We ran HSEsol on Ir2PtNi (I-4m2) (+1.5% biaxial strain in the (001) plane) and found that its volume per atom is 13.3 Å³/atom.
When tetragonal Ti3MoCuNi (I4/mmm) (ε_biax = -1% in the (110) plane) is calculated with CHGNet 0.3.0 (machine-learned potential), the volume per atom is 14.6 Å³/atom.